Sc5Ru4Rh (space group P4/mmm), (110) surface, 6.7 Å film / PET-MAD-S 1.6 (machine-learned potential) / surface energy 2.18 J/m2
K2NiF4-type barium orthostannate, (100) facet, t_film = 4.2 Å / rigid-ion Morse (force field) / surface energy 1.11 J/m2
monoclinic AgCdInSe3 (space group Cm), (010) facet, t_film = 10.7 Å / vdW-DF3-opt2 (remark: doubtful: it includes the strain energy of another functional's geometry) / surface energy 0.40 J/m2
tetragonal YRh2Ga2 (space group P4/nmm), (100) facet, t_film = 4.2 Å / r²SCAN+SOC (remark: doubtful: it includes the strain energy of another functional's geometry) / surface energy 1.44 J/m2
GaAlAsSb (space group R3m), (11-20) surface, 10.4 Å film / DFT-LDA (remark: doubtful: it includes the strain energy of another functional's geometry) / surface energy 0.69 J/m2
ZrAuAl2 (space group Cmcm), (001) surface, 13.4 Å film / rMS-RPBEl (remark: doubtful: it includes the strain energy of another functional's geometry) / surface energy 1.66 J/m2
orthorhombic BaSrCdPBi (space group Cmc21), (100) facet, t_film = 9.2 Å / HISS (remark: doubtful: it includes the strain energy of another functional's geometry) / surface energy 0.66 J/m2
hexagonal CaLaRh4In2 (space group P-6m2), (11-20) facet, t_film = 6.8 Å / r²SCAN / surface energy 1.15 J/m2
MnIrCoAl (space group F-43m), (110) surface, 10.3 Å film / r²SCAN / surface energy 2.29 J/m2
Pd2InAl (space group P4/mmm), (110) surface, 13.0 Å film / HISS (remark: doubtful: it includes the strain energy of another functional's geometry) / surface energy 1.21 J/m2
hexagonal MgScGa (space group P-62m), (10-10) facet, t_film = 6.0 Å / SG4 (remark: doubtful: it includes the strain energy of another functional's geometry) / surface energy 1.52 J/m2
AlB2-type titanium diboride (space group P6/mmm), (10-11) facet, t_film = 8.1 Å / HSE (remark: doubtful: it includes the strain energy of another functional's geometry) / surface energy 3.38 J/m2
orthorhombic KLiO (space group Cmce), (010) facet, t_film = 9.5 Å / HISS (remark: doubtful: it includes the strain energy of another functional's geometry) / surface energy 0.93 J/m2
orthorhombic ordered Mg0.5Zn0.5O (space group Pmma), (100) facet, t_film = 6.4 Å / r²SCAN / surface energy 0.96 J/m2
monoclinic CoGe2 (cobalt digermanide) (space group C2/m), (100) facet, t_film = 7.2 Å / PET-OMat-S (machine-learned potential) / surface energy 1.02 J/m2
orthorhombic ScBiO3 (space group Pnma), (100) facet, t_film = 8.8 Å / mBEEF (remark: doubtful: it includes the strain energy of another functional's geometry) / surface energy 0.88 J/m2
monoclinic Sr2In3Bi2 (space group C2/m), (110) facet, t_film = 9.5 Å / HSE12+SOC (remark: doubtful: it includes the strain energy of another functional's geometry) / surface energy 0.32 J/m2
trigonal CsCaInBr6 (space group P312), (11-20) facet, t_film = 14.4 Å / r²SCAN+D4 / surface energy 0.19 J/m2
monoclinic RuNi4Al5 (space group C2/m), (110) facet, t_film = 7.7 Å / r²SCAN / surface energy 2.04 J/m2
ScTaGa (space group P4/nmm), (001) surface, 14.9 Å film / BEEF-vdW (remark: doubtful: it includes the strain energy of another functional's geometry) / surface energy 0.97 J/m2
orthorhombic HgZnSeTe (space group Pmn21), (100) facet, t_film = 6.4 Å / HSE (remark: doubtful: it includes the strain energy of another functional's geometry) / surface energy 0.20 J/m2
tetragonal Hf5Mn4Ga (space group P4/mmm), (110) facet, t_film = 6.7 Å / GGA-PBEsol / surface energy 2.25 J/m2
orthorhombic BaZnIn4 (space group Cmcm), (110) facet, t_film = 9.0 Å / GGA-PBEsol / surface energy 0.62 J/m2
tetragonal IrCo2Al (space group P4/mmm), (110) facet, t_film = 9.2 Å / HSE (remark: doubtful: it includes the strain energy of another functional's geometry) / surface energy -0.66 J/m2
V6Au (space group R-3), (10-10) surface, 9.7 Å film / r²SCAN+D3(BJ)-ATM+SOC (remark: doubtful: it includes the strain energy of another functional's geometry) / surface energy 2.82 J/m2
hexagonal W2MoCrN4 (space group P-6m2), (11-20) facet, t_film = 5.6 Å / HSEsol (remark: doubtful: it includes the strain energy of another functional's geometry) / surface energy 2.46 J/m2
rhombohedral SrIn2P2 (space group R-3m), (11-20) facet, t_film = 6.1 Å / PET-OMAD-S (machine-learned potential) / surface energy 0.83 J/m2
monoclinic ScPdIn2 (space group C2/m), (110) facet, t_film = 9.0 Å / r²SCAN / surface energy 1.06 J/m2
hexagonal KLiS (space group P63/mmc), (11-20) facet, t_film = 8.3 Å / HSE / surface energy 0.48 J/m2
NiAs-type titanium(II) sulfide, (11-20) facet, t_film = 14.4 Å / r²SCAN / surface energy 1.26 J/m2
Ag4Sn (space group I4/m), (101) surface, 3.5 Å film / r²SCAN+D3(BJ)+SOC (remark: doubtful: it includes the strain energy of another functional's geometry) / surface energy 1.18 J/m2
tetragonal Au3SnSb2 (space group I4/mmm), (100) facet, t_film = 4.0 Å / HSE (remark: doubtful: it includes the strain energy of another functional's geometry) / surface energy 0.45 J/m2